Calculated properties

compound  symmetry  case  method  remark  result
cyclo[CH₂CH₂CH₂CH₂CH₂CH]* + * → cyclo[CH₂CH₂CH₂CH₂CHCH]* + H* on TiN(100) (N/Ti-terminated)  -  -  r2SCAN+rVV10//rev-vdW-DF2  the same calculation in rev-vdW-DF2 missed its lab check  E_TS − E_IS, with the adsorbed reactant as initial state 1.25 eV
gas-phase reaction La(NEtMe)3 → La(NEtMe)2 + NEtMe  -  -  a collision-limit estimate on ωB97M-V//PBE0-D3(BJ)  not checked against measurements  log10(k∞,max/s⁻¹) at 200 °C -17.2; log10(k∞,max/s⁻¹) at 300 °C -10.6; log10(k∞,max/s⁻¹) at 400 °C -6.0
wurtzite AlN  P6₃mc  complex formed by substitutional Y on the Al site and a vacant Al site, total spin moment of 2 μB in the +1 charge state and 3 μB in the 0 charge state, with a metastable structure in the 0 charge state  r2SCAN + one-dimensional multiphonon theory with HSE06 coupling  the same atoms are lower as another defect; a lower electronic state was found; from an extrapolated curve; such values missed their lab check badly, and real capture can be far faster  σ_p(T = 300 K) for direct multiphonon capture of a hole at a defect of charge 0 7.7e-21 cm²
gas-phase reaction GaMe2I → GaMeI + Me  -  -  CCSD(T)//PBE0-D3(BJ)  not checked against measurements  enthalpy of bond dissociation at 298 K 309.7 kJ/mol
gaseous LaCp2(NCO)  -  -  PBE0-D3(BJ)  -  μ 4.32 D; ε_HOMO -6.82 eV; theoretical E_gap (HOMO-LUMO) 5.09 eV; zero-point vibrational energy 470.8 kJ/mol; standard molar entropy at 298 K 515 J/(mol K); ω of the strongest IR band (harmonic) 2298 cm^-1
C2H4 adsorbed on bare Si(100), with buckled dimers (p(2×2))  -  coverage 0.85 per nm², intact  rev-vdW-DF2//r2SCAN+rVV10  the same calculation in r2SCAN+rVV10 missed its lab check  adsorption energy (negative if bound) -2.07 eV
O-covered Mo(110) (0.50 ML, threefold sites, 2×1)  -  Ru atom (bonded to 7 C) of intact adsorbed tricarbonyl(2,3-dimethylbutadiene)ruthenium, 0.89 nm⁻² coverage  r2SCAN ΔSCF on r2SCAN+rVV10 geometries  not checked against measurements; at best metastable, as a reacted form is lower; less sure for a transition metal in a compound  core-level Ru 3d5/2 binding-energy shift (relative to Ru bonded to 7 C in gaseous Ru(dmbd)(CO)3, after adding the adsorbate-free surface's work function) -1.63 eV; initial-state part of the Ru 3d5/2 shift (relative to Ru bonded to 7 C in gaseous Ru(dmbd)(CO)3, after adding the adsorbate-free surface's work function) 0.84 eV; final-state (screening) part of the Ru 3d5/2 shift (relative to Ru bonded to 7 C in gaseous Ru(dmbd)(CO)3, after adding the adsorbate-free surface's work function) -2.47 eV
wurtzite GaN  P6₃mc  substitutional Ir on the Ga site, total spin moment of 0 μB in the +2 charge state and 1 μB in the +1 charge state  DD-r2SCAN + one-dimensional multiphonon theory with HSE06 coupling  such values missed their lab check badly, and real capture can be far faster  σ_p(T = 300 K) for direct multiphonon capture of a hole at a defect of charge +1 3.9e-20 cm²
gas-phase ion-pair formation e⁻ + SeH(SMe) → SeH⁻ + SMe⁺ + e⁻  -  -  r2SCAN-D4//ωB97X-D3(BJ)  not checked against measurements  reaction threshold energy from thermochemistry at 0 K 9.27 eV
interstitial H in amorphous In-Ga-Zn-O with an In:Ga:Zn atomic ratio of 1:3:2  -  structure 2, 168 atoms per cell, E_F = E_C, μ = ½E(H₂)  hybrid DFT (HSE06)  a learned potential made the glass; not checked against measurements; includes a lasting rearrangement of the glass  minimum formation energy across sites in the -1 charge state (O–H configuration with two electrons trapped nearby) 0.23 eV
bare non-crystalline InGaZnO₄  -  C atom (bonded to H, 2 C and Mg; one of 2 alike) of intact adsorbed MgCp2, 0.86 nm⁻² coverage  HSE06 ΔSCF on r2SCAN+rVV10 geometries  its lab check passed, but had no case like this; one small patch, and a learned potential made the glass; partly dissociated, with a bond stretched by over 18%; at best metastable, as a reacted form is lower  C 1s core ionization energy (relative to the vacuum level of the surface with no adsorbate, calibrated using one experimental peak) 289.63 eV
AlMe adsorbed on hydroxylated α-Al2O3(0001), with 15.3 bridging OH per nm²  -  associative (non-dissociative) adsorption at 0.73 nm⁻²  r2SCAN+rVV10  at best metastable, as a reacted form is lower in r2SCAN+rVV10; a bond of the surface opens  energy cost of deforming the surface to its adsorbed geometry 1.20 eV; deformation energy of the adsorbate 0.03 eV; interaction energy between the deformed adsorbate and the deformed surface -2.30 eV; ΔE_c,nl on adsorption (nonlocal dispersion term) -0.25 eV; ZPE change on adsorption 0.08 eV; harmonic wavenumber of the highest-frequency adsorbate mode 3058 cm^-1
hexagonal SiC (4H, P6₃mc) with 1.3×10²¹ Ga atoms/cm³ occupying 2.78% of the C positions  -  uncharged dopants in a regular array, each on a hexagonal site next to 4 silicon atoms, r2SCAN lattice as before doping, 3m symmetry at the dopant, SOC ignored  LAK on r2SCAN geometries  not checked against measurements; another form is close in energy, and other methods may prefer it; the valence band edge is ill-defined  theoretical mean energy of the second-lowest minority-spin impurity band in the gap (above the valence band edge) 1.06 eV; theoretical bottom of the second-lowest minority-spin impurity band in the gap (above the valence band edge) 0.76 eV; theoretical top of the second-lowest minority-spin impurity band in the gap (above the valence band edge) 1.79 eV; filling of the second-lowest minority-spin impurity band in the gap 81 %; share on Ga of the second-lowest minority-spin impurity band in the gap 31 %; weight of the second-lowest minority-spin in-gap impurity band on the atoms neighboring Ga 28 %
α-quartz SiO2  P3221  Pt on Si's site, charge +1, spin 1/2, about C2 symmetry, nucleus: Si with 4 O at 1.59 to 1.68 Å, 3.15 Å from the atom with the most spin, mean of 2 alike  DD-PBE0 on HSE06 geometries  the ground state is unsure  spin density integrated over the atom's Voronoi cell -0.002 electrons
an N dangling bond (backed by two Si) near the interface of SiO2 on Si3N4  -  2.9 Å into the amorphous Si3N4 from interface 2  DFT (r2SCAN)  one site in one model; the same calculation in HSE06 missed its lab check  thermodynamic transition level ε(0/-1) relative to the valence band maximum of amorphous Si₃N₄ 0.74 eV
a free-standing (-111) film of 8 cation layers cut from monoclinic (P21/c) ZrO2  -  bare  r2SCAN+rVV10  this method missed its lab check  Δd_1,2/d_bulk (cation layers counted from the surface, average of both surfaces) 0.5 %; Δd_2,3/d_bulk (cation layers counted from the surface, average of both surfaces) 0.1 %; Δd_3,4/d_bulk (cation layers counted from the surface, average of both surfaces) 0.2 %; Δd_4,5/d_bulk (cation layers counted from the surface, average of both surfaces) 0.1 %